DFT results

Task: estimate the DFT-r2SCAN result for Ta substituting for Ni at the Σ3 (111)[11̄0] symmetric tilt grain boundary in NiAl with the CsCl structure (Ni substitutional site, 2.6 Å off the boundary plane, 1 solute/0.57 nm²) (remark: not checked against measurements).
Answer: E_seg relative to a substitutional site in bulk NiAl (negative if bound) -0.72 eV

Task: estimate the DFT-r2SCAN result for manganese on Al sites in the NiAl(110) / Ta-terminated WC-type TaN(0001) coincidence interface (solute on the most open Al site, one per 1.51 nm², 13:20 cell match, 16.1° rotation, TaN strain 1.5% and -0.6%) (remark: not checked against measurements; an idealized interface, with no sites tried inside the TaN).
Answer: E_seg relative to a substitutional site in bulk NiAl (negative if bound) -0.03 eV

Q: What does DFT-PBEsol give for Ru substituting for Ni at the coincidence interface of NiAl(110) with N-terminated wurtzite AlN(0001̄) (area per solute 0.93 nm², supercell with 8:11 surface cells, rotation angle 12.4°, in-plane strains in AlN of 3.7% and -2.7%) (remark: not checked against measurements; an idealized interface, with no sites tried inside the AlN)?
A: The E_seg at the most stable segregation site, relative to a substitutional site in bulk NiAl (negative if bound) is -0.25 eV.

Q: What does DFT-r2SCAN give for Mo substituting for Ni at the coincidence interface of NiAl(110) with O-terminated α-quartz SiO2(0001) (substituting for Ni 3.1 Å from the interface plane, one solute atom per 1.74 nm², matched at 15:8 surface cells, rotated by 30°, SiO2 strained by 2.9% and 0.8%) (remark: not checked against measurements; an idealized interface, with no sites tried inside the SiO2; the partner has distorted)?
A: The E_seg relative to a substitutional site in bulk NiAl (negative if bound) is -0.55 eV.

Q: What does rev-vdW-DF2 give for Cu substituted at Ni sites of the NiAl(110)/graphene bilayer coincidence interface (one solute atom in 1.04 nm², cells matched 9:20 at the surfaces, in-plane twist 30°, graphene strains 0.8% and -1.2%) (remark: not checked against measurements; an idealized interface, with no sites tried inside the graphene)?
A: The E_seg at the most stable segregation site, relative to a substitutional site in bulk NiAl (negative if bound) is -0.38 eV.